a-InGaZnO₄ (cooling rate 270 K/ps), In atom (bonded to 5 O; 3.42 Å from the defect) at an O vacancy holding two H (charge +2; as one H on metal and a hydroxyl; the missing O was bonded to 1 In, 1 Ga and 2 Zn; nearest metals Ga at 1.8 Å, In at 2.1 Å, Zn at 2.4 Å, Zn at 2.5 Å and In at 3.5 Å); r²SCAN (remark: such values missed their lab check, which had only other elements; a learned potential made the glass); ¹¹⁵In quadrupole coupling C_Q (eQV_zz/h): -99 MHz; asymmetry η_Q of the quadrupole coupling tensor: 0.39